DFT results

crystal & symmetry & system & functional & remark & result \\
\hline
zinc blende GaP & F$\bar{4}$3m, no. 216 & Ga$_\text{P}$, net spin 1 μB at charge -1 and 0 μB at charge -2 & HISS & from an extrapolated curve; such barriers missed their lab check, and real ones can be far lower & classical capture barrier from the configuration-coordinate curves (hole capture at charge -2) 1.61 eV \\
hexagonal La$_2$O$_3$ & P$\bar{3}$m1, no. 164 & C$_\text{La}$, net spin 1 μB at charge -2 and 2 μB at charge -3, in a metastable form at charge -3 & HISS & it has rearranged away from the named sites; one charge is never the lowest (negative U); the same atoms are lower as another defect; such barriers missed their lab check, and real ones can be far lower & classical capture barrier from the configuration-coordinate curves (electron capture at charge -2) 0.13 eV \\
4H-SiC & P63mc & Ge on Si's site next to interstitial H, on the quasi-cubic site of Si, net spin 0 μB at charge +1 and 1 μB at charge 0, in a metastable form at charge +1 & HISS & one charge is never the lowest (negative U); one vibration describes it poorly; such barriers missed their lab check, and real ones can be far lower & classical capture barrier from the configuration-coordinate curves (hole capture at charge 0) 0.03 eV \\
bixbyite In$_2$O$_3$ & Ia$\bar{3}$, no. 206 & nearest-neighbor Mo$_\text{In}$–V$_\text{In}$ pair, on the In site with 6 O neighbours at a mean 2.19 Å and the In site with 6 O neighbours at a mean 2.19 Å, net spin 1 μB at charge +3 and 0 μB at charge +2 & HSE06 & one charge is never the lowest (negative U); a lower electronic state was found; such barriers missed their lab check, and real ones can be far lower & classical capture barrier from the configuration-coordinate curves (electron capture at charge +3) 0.01 eV; Marcus capture barrier (electron capture at charge +3) 0.01 eV \\
wurtzite AlN & P6$_3$mc, no. 186 & nearest-neighbor Si$_\text{Al}$–V$_\text{Al}$ pair, net spin 3 μB at charge +1 and 2 μB at charge 0 & HSE06 & the spin is unsure; such barriers missed their lab check, and real ones can be far lower & classical capture barrier from the configuration-coordinate curves (hole capture at charge 0) 0.23 eV; Marcus capture barrier (hole capture at charge 0) 0.25 eV \\
orthorhombic Si$_2$N$_2$O & Cmc2$_1$, no. 36 & B$_\text{Si}$, net spin 1 μB at charge 0 and 0 μB at charge -1 & HISS & from an extrapolated curve; such barriers missed their lab check, and real ones can be far lower & classical capture barrier from the configuration-coordinate curves (hole capture at charge -1) 0.08 eV \\
wurtzite GaN & - & nearest-neighbor As$_\text{N}$–V$_\text{N}$ pair, net spin 1 μB at charge +2 and 0 μB at charge +1 & DD-r2SCAN & one charge is never the lowest (negative U); such barriers missed their lab check, and real ones can be far lower & classical capture barrier from the configuration-coordinate curves (electron capture at charge +2) 1.36 eV; Marcus capture barrier (electron capture at charge +2) 1.69 eV; Marcus capture barrier (hole capture at charge +1) 0.00 eV \\
β-Si$_3$N$_4$ & P6$_3$/m, no. 176 & nearest-neighbor Hf$_\text{Si}$–O$_\text{i}$ pair, net spin 1 μB at charge -1 and 0 μB at charge -2, in a metastable form at charge -1 & HISS & one charge is never the lowest (negative U); from an extrapolated curve; such barriers missed their lab check, and real ones can be far lower & classical capture barrier from the configuration-coordinate curves (hole capture at charge -2) 0.62 eV \\
α-quartz SiO2 & P3221 & Zr on Si's site next to interstitial O, net spin 2 μB at charge +2 and 1 μB at charge +1 & r2SCAN & it has rearranged away from the named sites; one vibration describes it poorly; from an extrapolated curve; such barriers missed their lab check, and real ones can be far lower & classical capture barrier from the configuration-coordinate curves (hole capture at charge +1) 0.66 eV; Marcus capture barrier (hole capture at charge +1) 0.37 eV \\
zinc-blende GaSb & F-43m & O on Sb's site, net spin 0 μB at charge +1 and 1 μB at charge 0 & DD-r2SCAN & one charge is never the lowest (negative U); such barriers missed their lab check, and real ones can be far lower & classical capture barrier from the configuration-coordinate curves (electron capture at charge +1) 0.09 eV; Marcus capture barrier (electron capture at charge +1) 0.00 eV; Marcus capture barrier (hole capture at charge 0) 0.02 eV \\
beta-Ga2O3 & C2/m & C on O's site next to a vacancy of O, on the O site with 3 Ga neighbours at a mean 1.91 Å and the O site with 4 Ga neighbours at a mean 2.01 Å, net spin 0 μB at charge +2 and 1 μB at charge +1, in a metastable form at charge +2 & DD-r2SCAN & one charge is never the lowest (negative U); such barriers missed their lab check, and real ones can be far lower & classical capture barrier from the configuration-coordinate curves (electron capture at charge +2) 1.24 eV; Marcus capture barrier (electron capture at charge +2) 1.19 eV \\
alpha-Al$_2$O$_3$ & R$\bar{3}$c, no. 167 & nearest-neighbor C$_\text{Al}$–V$_\text{O}$ pair, net spin 2 μB at charge -1 and 1 μB at charge -2 & HSE06 & the same atoms are lower as another defect; it has rearranged away from the named sites; from an extrapolated curve; such barriers missed their lab check, and real ones can be far lower & classical capture barrier from the configuration-coordinate curves (hole capture at charge -2) 1.48 eV \\